Within r2SCAN on HSE06 geometries, Al on Zn's site next to a vacancy of Zn in wurtzite ZnO (P63mc) (charge 0, spin 1/2, about C1 symmetry, nucleus: Zn with 4 O at 1.93 to 2.00 Å, 2.0 Å from the atom with the most spin) (remark: the isotropic part lacks core polarization) is found to have an isotropic ⁶⁷Zn hyperfine coupling a of -17.9 MHz and an axial ⁶⁷Zn hyperfine coupling b (A∥ = a + 2b) of -1.83 MHz.